Calculated properties

According to DFT (PBEsol), Ce₂NOCl (P3m1, #156) (P3m1 order with 50% unlike pairs) has a volume of 18.6 Å³/atom.